Computed values

According to DFT-r2SCAN, the Mössbauer signal from 197Au nuclei in orthorhombic LaAuIn in Pnma has a quadrupole splitting (Au) of 1.59 mm/s, a field gradient Vzz (Au) of 14.7 ×10²¹ V/m² and a field gradient's asymmetry (Au) of 0.34.
At the DFT-r2SCAN level, the Mössbauer signal from 193Ir nuclei in trigonal SrMgIrO$_{6}$ in P312 shows a quadrupole splitting (Ir) of -1.00 mm/s, a field gradient Vzz (Ir) of -6.49 ×10²¹ V/m² and a field gradient's asymmetry (Ir) of 0.00.
At the DFT-r2SCAN level, the Mössbauer signal from 193Ir nuclei in monoclinic La$_{8}$Ru$_{3}$Ir$_{2}$ in C2/m shows a quadrupole splitting (Ir) of -2.90 mm/s, a field gradient Vzz (Ir) of -18.1 ×10²¹ V/m² and a field gradient's asymmetry (Ir) of 0.48.
According to DFT-r2SCAN, the Mössbauer signal from 193Ir nuclei in orthorhombic Sc$_{6}$Rh$_{5}$Ir in Cmmm has a quadrupole splitting (Ir) of -0.06 mm/s, a field gradient Vzz (Ir) of -0.39 ×10²¹ V/m² and a field gradient's asymmetry (Ir) of 0.04.
According to DFT-r2SCAN, the Mössbauer signal from 193Ir nuclei in orthorhombic CrNi$_{2}$Ir in Pmm2 has a quadrupole splitting (Ir) of 1.52 mm/s, a field gradient Vzz (Ir) of 8.77 ×10²¹ V/m² and a field gradient's asymmetry (Ir) of 0.89.
According to DFT-r2SCAN, the Mössbauer signal from 193Ir nuclei in hexagonal Y$_{2}$Fe$_{3}$Ir in P6$_{3}$/mmc has a quadrupole splitting (Ir) of -2.82 mm/s, a field gradient Vzz (Ir) of -18.3 ×10²¹ V/m² and a field gradient's asymmetry (Ir) of 0.00.
At the DFT-r2SCAN level, the Mössbauer signal from 193Ir nuclei in hexagonal Sc$_{3}$Co$_{2}$IrSn$_{3}$ in P-62m shows a quadrupole splitting (Ir) of 4.38 mm/s, a field gradient Vzz (Ir) of 28.4 ×10²¹ V/m² and a field gradient's asymmetry (Ir) of 0.05.
At the DFT-r2SCAN level, the Mössbauer signal from 193Ir nuclei in rhombohedral NiIrF$_{6}$ in R-3 shows a quadrupole splitting (Ir) of 6.55 mm/s, a field gradient Vzz (Ir) of 42.5 ×10²¹ V/m² and a field gradient's asymmetry (Ir) of 0.00.